Task: estimate the DFT (r2SCAN) result for tetragonal In₂ZnSiN₄ (I4̄2m, no. 121).
Answer: total magnetic moment per atom 0.00 Bohr magnetons per atom

Q: What does r2SCAN+rVV10 give for trigonal Ta₆Cd₃O₁₁ (P3̄m1, no. 164)?
A: The total magnetic moment per atom is 0.00 Bohr magnetons per atom.

Task: estimate the DFT (r2SCAN) result for orthorhombic Ga₃ZnZr₄ (Pmm2, no. 25).
Answer: total magnetic moment per atom 0.00 Bohr magnetons per atom

Q: What does DFT (r2SCAN) give for monoclinic Pd₃Te₄ (C2/m, no. 12)?
A: The total magnetic moment per atom is 0.00 Bohr magnetons per atom.

Q: What does r2SCAN+rVV10 give for RbAgHfSe3 (P21/m)?
A: The total magnetic moment per atom is 0.00 Bohr magnetons per atom.

Q: What does DFT (r2SCAN) give for monoclinic Cu₂GeS₃ (Cc, no. 9)?
A: The total magnetic moment per atom is 0.00 Bohr magnetons per atom.

Task: estimate the r2SCAN0 result for monoclinic Y₂BaF₈ (C2/m, no. 12).
Answer: total magnetic moment per atom 0.00 Bohr magnetons per atom

Task: estimate the DFT (r2SCAN) result for monoclinic VAg₃O₄.
Answer: total magnetic moment per atom 0.00 Bohr magnetons per atom

Task: estimate the DFT (r2SCAN) result for ScCu2Si2 (I4/mmm).
Answer: total magnetic moment per atom 0.00 Bohr magnetons per atom

Q: What does DFT (r2SCAN) give for B20 GaPt?
A: The total magnetic moment per atom is 0.00 Bohr magnetons per atom.

Task: estimate the r2SCAN+D4 result for paraelectric SbSI.
Answer: total magnetic moment per atom 0.00 Bohr magnetons per atom

Task: estimate the DFT (r2SCAN) result for cubic Pt₄ZrMg (F4̄3m, no. 216).
Answer: total magnetic moment per atom 0.00 Bohr magnetons per atom

Task: estimate the r2SCANh result for orthorhombic SrN₆ (Fddd, no. 70).
Answer: total magnetic moment per atom 0.00 Bohr magnetons per atom

Q: What does DFT (r2SCAN) give for tetragonal MgAg₂GeS₄ (P4̄2m, no. 111)?
A: The total magnetic moment per atom is 0.00 Bohr magnetons per atom.

Q: What does DFT (r2SCAN) give for kesterite SnFeAg₂S₄?
A: The total magnetic moment per atom is 0.00 Bohr magnetons per atom.

Task: estimate the hybrid DFT (HSE06) result for Ca2Ge3O8 (C2/m).
Answer: total magnetic moment per atom 0.00 Bohr magnetons per atom